According to DFT-PBEsol, the band of the skeletal bend at N bonded to two C and Si (mixed with the skeletal bend at Si bonded to two C, N and O; one mode per cell) at the reacting site after the step O-H* + SiMe3(NEt2) → O-SiMe2(NEt2)* + CH4 on SiO2 (amorphous, surface OH: 4.1 nm⁻²) (cell covering 1.5 square nanometres) (remark: not checked against measurements; one small patch, and a learned potential made the glass; the product may have lower forms; rough, from few k-points) has a total in-plane IR intensity per cell (both components added) of 190 km/mol.
At the DFT-PBEsol level, the band of the scissor of GeH2 bonded to Ge (mixed with the scissor of GeH2 bonded to two Ge; one mode per cell) at the reacting site after the step Ge2H6(g) → Ge2H5* + H* (at the two atoms of one dimer (bare Si and bare Ge)) on bare Si(001)-2×1 (cell covering 2.4 square nanometres) (remark: not checked against measurements; the product may have lower forms) shows an infrared intensity I⊥ (per cell, field perpendicular to the surface plane) of 0.0 km/mol.